Calculated properties

isotropic Eliashberg theory in r2SCAN gives Tm₂Zn₁₇ (#166) an isotropic Eliashberg Tc of 0.0 K.
isotropic Eliashberg theory in r2SCAN gives MgZr4N5 (I4/m) an isotropic Eliashberg Tc of 2.7 K.